First-principles data

Crystal  Space group  Case  Method  Remark  Electron effective mass m* [mₑ]
β-tellurium(VI) oxide  -  -  SG4  -  0.50
Mg2HgZnS4  I-42m  -  r²SCAN  -  0.22
β-quartz-type aluminum orthophosphate  -  under biaxial strain of +2% in the (0001) plane, other dimensions fixed  GGA-PBEsol  -  0.53
LiIn₂Se₃I  Cm  -  rSCAN  -  0.24
NaBaAs  P-62m  -  GGA-PBEsol  -  0.17
CaMnF₆  P312  -  GGA-PBEsol  doubtful  8.34
LiAcFeH₆  P3m1  [0001] axis strained uniaxially by -1%  GGA-PBEsol  -  0.84
Cr2S3Se  P3m1  -  r²SCAN+rVV10  doubtful: the gap is so narrow that the bands may be inverted  1.23
BaAl2Hf2O8  P-3  on the lattice of BaAl2Ti2O8  HSEsol  -  0.49
C₄H₇BrINTe₂  Cc  [001] axis strained uniaxially by -1%  r²SCAN  doubtful  2.55
aluminum(II) oxide  Imm2  lattice fixed to that of GaO  r²SCAN  doubtful  0.79
carbon disulphide  P4₂/mnm  -  DFT-LDA  -  0.83
C₄H₉NO₄Se  Pc  under biaxial strain of +1.6% in the (001) plane, other dimensions fixed  r²SCAN+D3(BJ)  -  2.43
palmierite-type strontium orthovanadate  -  +1.5% (0001) biaxial strain  r²SCAN-L  -  2.21
BaPtTeS₆  P312  -  rMGGAC  doubtful  0.88
CN₂OSe₂  P2₁2₁2₁  2 GPa  r²SCAN+D3(BJ)  -  0.98